formula & symmetry & system & theory & remark & result \\
\hline
FeO$_2$Br & C2/m, #12 & - & optPBE-vdW & - & net magnetic moment μ 0.00 Bohr magnetons per atom \\
W$_8$SiC$_3$ & R$\bar{3}$m, #166 & - & AM05 & - & density of states within about 0.4 eV of the Fermi energy 0.599 states/eV per atom \\
MnNi$_{10}$ & C2/m, #12 & +2.4% [010] uniaxial strain & SevenNet-0 (machine-learned potential) & - & V/N 10.9 A^3/atom \\
Cu$_2$SnSb & P$\bar{6}$m2, #187 & - & AM05 & doubtful & Fermi velocity averaged over the Fermi surface 8.533 10⁵ m/s \\
SrPt$_2$SiGe & I4mm, #107 & - & HSE & - & softest optical mode frequency at q = 0 (negative if unstable) 48.85 cm⁻¹ \\
NbTa$_5$Mo$_6$ & Immm, #71 & - & HSE12s & - & theoretical band gap 0.00 eV \\
C$_3$H$_9$ClSn & P2$_1$/m, #11 & - & rVV10 & - & V/N 11.4 A^3/atom \\
Hf$_2$Pt$_3$Cu$_3$ & Pmmm, #47 & under 4.5 GPa pressure & r²SCAN & - & density of states within about 0.2 eV of the Fermi energy 0.642 states/eV per atom \\
Ca$_2$V$_3$O$_8$ & C2/m, #12 & ε$_{biax}$ = +0.75% in the (001) plane & SevenNet-l3i5 (machine-learned potential) & - & ΔE vs. the undeformed cell 0.649 meV/atom; ⟨σ$_∥$⟩ (tension positive) 1.104 GPa \\
CaLa$_2$SnO$_6$ & R$\bar{3}$, #148 & - & MACE-MPA-0 (machine-learned potential) & - & ΔE$_f$ -2.99 eV/atom \\
orthorhombic CaVO3 & Pnma & - & GGA-PBEsol & - & V/N 10.4 A^3/atom \\
TiV$_3$C$_2$N$_2$ & P$\bar{6}$m2, #187 & - & HSE & - & largest atomic spin magnetic moment 1.070 μB \\
CdC$_2$N$_2$S$_2$ & C2/c, #15 & - & B3LYP & - & theoretical band gap 3.99 eV \\
Pb$_7$SiC$_4$ & P3m1, #156 & - & HSE12 & - & density of states within about 0.4 eV of the Fermi energy 0.239 states/eV per atom \\
MgPbSSe & R3m & - & GGA-PBEsol & - & theoretical direct band gap 1.045 eV \\
Hf2VS2Se4 & P-3m1 & +1.6% uniaxial strain along [0001], other dimensions held & r2SCAN+D3(BJ) & - & density of states within about 0.2 eV of the Fermi energy 0.233 states/eV per atom; DOS spin polarization near E$_F$ 78.01 %; largest atomic spin magnetic moment 1.415 μB; ΔE vs. the undeformed cell 0.563 meV/atom; longitudinal stress in uniaxial tension (+) or compression (−) 0.509 GPa \\
CeIrAl$_4$Si$_2$ & P4/mmm, #123 & - & r²SCAN & - & net magnetic moment μ 0.12 Bohr magnetons per atom \\
K$_2$HgTiSe$_4$ & I$\bar{4}$2m, #121 & - & r²SCAN & - & effective mass of electrons 2.74 m_e \\
MgCdZn$_4$S$_6$ & P3m1, #156 & - & HLE17 & - & hole effective mass m$_h$* harmonically averaged over directions 0.831 m_e \\
InAl$_5$PSb$_5$ & P3m1, #156 & - & PET-OMat-S (machine-learned potential) & - & softest optical mode frequency at q = 0 (negative if unstable) 27.88 cm⁻¹ \\
CaLaY$_2$Te$_4$ & P2/m, #10 & - & SCAN & - & density of states within about 0.4 eV of the Fermi energy 0.517 states/eV per atom \\
AuIn$_2$SnBi & P3m1, #156 & - & r²SCAN & - & power reflection coefficient at 589 nm 79.57 %; refractive index at 589 nm 1.561; optical constant k at λ = 589 nm 4.900; refractive index at 193 nm 0.577; optical constant k at λ = 193 nm 1.859 \\
palladium monotelluride & Fm$\bar{3}$m, #225 & - & DFT-LDA & doubtful: it includes the strain energy of another functional's geometry & relative total energy (P63/mmc phase taken as zero) 94.89 meV/atom \\
TiMoPtSi$_3$ & Amm2, #38 & +2.4% [001] uniaxial strain & r²SCAN & - & density of states within about 0.2 eV of the Fermi energy 0.534 states/eV per atom \\